First-principles data

cubic HfZrIr6B (space group F-43m); sX-LDA (remark: doubtful: it includes the strain energy of another functional's geometry); energy of mixing from Zr2Ir6B and Hf2Ir6B in the Fm-3m structure: 1.130 meV/atom